Simulation summary

Q: What does ωB97M-V//ωB97X-D3(BJ) give for the gas-phase EI fragmentation pathway PCl$_2$Br + e⁻ → PCl$_2$ + Br⁺ + 2e⁻ (remark: not checked against measurements)?
A: The thermochemical threshold energy at 0 K is 14.29 eV.

Task: estimate the r2SCAN-D4//ωB97X-D3(BJ) result for dissociative electron capture by Co(CO) in the gas phase to form Co⁻ and CO (remark: not checked against measurements).
Answer: thermochemical threshold energy at 0 K 0.69 eV

Q: What does ωB97M-V//ωB97X-D3(BJ) give for electron-impact ion-pair formation from gas-phase NbCl$_5$(NH$_3$) producing NbCl$_5$⁻ and NH$_3$⁺ (remark: not checked against measurements)?
A: The thermochemical threshold energy at 0 K is 7.80 eV.

Q: What does B2GP-PLYP-D3(BJ)//ωB97X-D3(BJ) give for the gas-phase dissociative electron attachment e⁻ + InHMe → InH + CH3⁻ (remark: not checked against measurements)?
A: The thermochemical threshold energy at 0 K is 1.10 eV.

Q: What does CCSD(T)//ωB97X-D3(BJ) give for the dissociative attachment process e + WO$_2$S → O + WOS⁻ in the gas phase (remark: not checked against measurements; a large triples correction)?
A: The thermochemical threshold energy at 0 K is 4.17 eV.

Task: estimate the PBE0-D3(BJ)//ωB97X-D3(BJ) result for the gas-phase dissociative electron attachment e⁻ + InF3(SMe2) → InF2(SMe2)⁻ + F (remark: not checked against measurements).
Answer: thermochemical threshold energy at 0 K 2.04 eV

Task: estimate the B2GP-PLYP-D3(BJ)//ωB97X-D3(BJ) result for the dissociative attachment process e + IrClBr → Cl + IrBr⁻ in the gas phase (remark: not checked against measurements; a ground state's spin is unsure).
Answer: thermochemical threshold energy at 0 K 1.92 eV

Task: estimate the r2SCAN-D4//ωB97X-D3(BJ) result for the gas-phase ion-pair formation e⁻ + VH3 → VH2⁺ (rearranged) + H⁻ + e⁻ (remark: not checked against measurements).
Answer: thermochemical threshold energy at 0 K 8.57 eV

Task: estimate the ωB97M-V//ωB97X-D3(BJ) result for the gas-phase dissociative ionization e⁻ + WCp(CO)2 → W(CO)2⁺ + Cp + 2 e⁻ (remark: not checked against measurements; a ground state's spin is unsure).
Answer: thermochemical threshold energy at 0 K 12.15 eV

Q: What does CCSD(T)//ωB97X-D3(BJ) give for the gas-phase ion-pair formation e⁻ + ZnH(SiMe3) → ZnH⁻ + SiMe3⁺ + e⁻ (remark: not checked against measurements)?
A: The thermochemical threshold energy at 0 K is 8.41 eV.

Q: What does r2SCAN-D4//ωB97X-D3(BJ) give for the gas-phase ion-pair dissociation e⁻ + MoF$_3$Cl$_2$ → MoF$_2$Cl$_2$⁺ + F⁻ + e⁻ (remark: not checked against measurements)?
A: The thermochemical threshold energy at 0 K is 9.52 eV.

Task: estimate the ωB97M-V//ωB97X-D3(BJ) result for the gas-phase dissociative electron attachment e⁻ + TeH(tBu) → TeH + tBu⁻ (remark: not checked against measurements).
Answer: thermochemical threshold energy at 0 K 2.09 eV

Q: What does PBE0-D3(BJ)//ωB97X-D3(BJ) give for the gas-phase EI fragmentation pathway CrOCl$_4$ + e⁻ → CrCl$_4$ + O⁺ + 2e⁻ (remark: not checked against measurements)?
A: The thermochemical threshold energy at 0 K is 15.77 eV.

Q: What does ωB97M-V//ωB97X-D3(BJ) give for the gas-phase dissociative electron attachment e⁻ + SnMe3(NHtBu) → SnMe3⁻ + NHtBu (remark: not checked against measurements)?
A: The thermochemical threshold energy at 0 K is 1.52 eV.

Q: What does r2SCAN-D4//ωB97X-D3(BJ) give for the gas-phase dissociative ionization e⁻ + Mg(OH)(OtBu) → Mg(OH)⁺ + OtBu + 2 e⁻ (remark: not checked against measurements)?
A: The thermochemical threshold energy at 0 K is 11.35 eV.

Q: What does r2SCAN-D4//ωB97X-D3(BJ) give for the reaction MnI(CO)$_3$(g) + e⁻ → MnI(CO)$_2$⁺(g) + CO(g) + 2e⁻ (remark: not checked against measurements; a ground state's spin is unsure)?
A: The thermochemical threshold energy at 0 K is 9.07 eV.